Computed values

We ran HSE06 on r2SCAN geometries on germanium telluride in R3m (polar rhombohedral structure, in hydrostatic tension) (remark: not checked against measurements; a rough estimate, from a coarse k-mesh; the functionals may not fail in the same way) and found that its ideal hydrostatic tensile strength (estimated at the r2SCAN peak strain) is 2.04 GPa.